Simulation summary

r²SCAN gives monoclinic Lu2Sn2O7 (space group C2/m) a Sn-site bond length averaged over the 4 nearest neighbours of 1.964 Å.
r²SCAN gives monoclinic Cu2HgSnSTe2Se (space group Cm) a Sn-site bond length averaged over the 4 nearest neighbours of 2.661 Å.
r²SCAN predicts that monoclinic SnSi3 (space group P2/m) has a Sn-site bond length averaged over the 4 nearest neighbours of 2.579 Å.
r²SCAN gives monoclinic GaSn3C3N (space group Pm) a Sn-site bond length averaged over the 4 nearest neighbours of 2.153 Å.
r²SCAN predicts that monoclinic Sn2Y2Cu2As3P (space group Cm) has a Sn-site bond length averaged over the 4 nearest neighbours of 2.697 Å.
r²SCAN predicts that Be2Sn2BiSb3 (space group C2) has a Sn-site bond length averaged over the 4 nearest neighbours of 2.852 Å.
r²SCAN predicts that monoclinic Li3AgSn2O6 (space group P21) has a Sn-site bond length averaged over the 4 nearest neighbours of 1.965 Å.
r²SCAN gives monoclinic MgSnO3 (space group C2/m) a Sn-site bond length averaged over the 4 nearest neighbours of 2.021 Å.
r²SCAN gives monoclinic Sn5Si3 (space group Pm) a Sn-site bond length averaged over the 4 nearest neighbours of 2.688 Å.
HSE predicts that MgZnSn2As4 (space group Pc) has a Sn-site bond length averaged over the 4 nearest neighbours of 2.616 Å.